Ta3Al2SiC5 in P1
functional: RPBE
remark: doubtful: the cell and its end members may not have kept one structure
excess enthalpy over a mechanical mixture of Cm Ta$_{3}$Si$_{3}$C$_{5}$ and Cm Ta$_{3}$Al$_{3}$C$_{5}$: 56.26 meV/atom